crystal  case  method  harmonic vibrational frequency (64-site supercell, single k-point) [cm⁻¹]
silicon  complex of Au at a substitutional site and N at a substitutional site, charge -1, Cs symmetry, local vibrational mode: the 2nd highest of 2  RPBE at r²SCAN's lattice  623